- MoTiCa₂O₆ in P1̄: r2SCAN+U mean on-site force constant Φii of Ca 117 N/m, mean on-site force constant Φii of Ti 308 N/m, mean on-site force constant Φii of Mo 452 N/m, mean on-site force constant Φii of O 186 N/m
- tetragonal YOF in P4/nmm: DFT-r2SCAN percent expansion of the a axis for 1% volume expansion 0.46, percent expansion of the c axis for 1% volume expansion 0.07